[PBEsol] InAlBP3 (Imm2), (010) surface plane, 3.7 Å film: surface energy γ = 0.64 J m-2